DFT results

Calculations on OsAg₃Li₂O₆ (C2/m) with r2SCAN yield an effective mass of electrons at an angle of 2° to the normal of the ab plane of 0.50 mₑ, a m_e* at 2° from a of 1.4 mₑ and an electron effective mass m_e* along the b direction of 2.0 mₑ.
With r2SCAN, we obtain for Au₂PtCa₈ (C2/m) a ħω_p (intraband, unscreened) of 2.47 eV, a minimum unscreened plasma energy over polarizations of 2.19 eV, a lowest plasmon energy of 3.83 eV, a transparency window width above the plasmon energy of 0.00 eV, a −ε′/ε″ (633 nm) of 0.99 and a fraction of incident sunlight absorbed by an opaque specimen of 34 %.
With r2SCAN+rVV10, we obtain for PuSb₂ (Cmce) an E_f of -0.7 eV atom⁻¹.
With r2SCAN+rVV10, we obtain for RuY₇I₁₂ (R-3) a magnetic moment per atom of 0.1 μB per atom.
Calculations on Y7NiSe5 (Cmcm) with r2SCAN yield a minimum yttrium–selenium bond distance d_min of 2.80 angstrom and a minimum yttrium–nickel bond distance d_min of 2.81 angstrom.
Calculations on C₈H₁₇NO₂ (P2₁) with r2SCAN+rVV10 yield a CBM effective mass of 4.10 mₑ.
Calculations on ordered CaRuGe₀.₅Si₀.₅ (P4mm) with r2SCAN yield a main component V_zz of the EFG tensor at Ru of 9.08 ×10²¹ V/m², a Ru quadrupolar asymmetry parameter η_Q of 0.16, an unsigned quadrupole coupling constant (QCC) of Ru of 101 MHz, a highest NQR transition frequency for Ru of 30.1 MHz, a main component V_zz of the EFG tensor at Ge of 0.01 ×10²¹ V/m² and a main component V_zz of the EFG tensor at Si of 1.57 ×10²¹ V/m².
Calculations on PtPd₂Hf₃ (P2₁/m) with r2SCAN yield a density of states at the Fermi level of 0.62 per eV per atom.
With r2SCAN, we obtain for ZnCo₄Fe (Cmmm) a magnetic moment per atom of 1.7 μB per atom.
Calculations on Hg₃CuS₄ (Pmn2₁) with r2SCAN yield an average net Bader charge per Cu atom of 0.65 e, an average net Bader charge per Hg atom of 0.58 e and an average net Bader charge per S atom of -0.60 e.
Calculations on CaNpP₂O₈ (C2) with r2SCAN shifted to the HSE06 gap yield an E_onset (direct absorption, α = 1/μm) of 3.63 eV, a calculated onset–gap separation (E_onset − E_gap) of 0.11 eV, an E_onset (direct absorption, α = 10/μm) of 5.12 eV, a direct optical absorption coefficient α at λ = 589 nm of 0.00 per μm and a maximum theoretical PV efficiency for a 0.5-micrometer-thick absorber (direct absorption only) of 0.9 %.
Calculations on C₅H₇NO₃ (Fdd2) with r2SCAN+rVV10 shifted to the HSE06 gap yield a refractive index extrapolated to infinite wavelength of 1.65, an ion-clamped dielectric constant of 2.72, a n at 589 nm of 1.68, an optical birefringence (λ → ∞) of 0.225, a refractive-index anisotropy at 589 nm of 0.249 and an Abbe number of 32.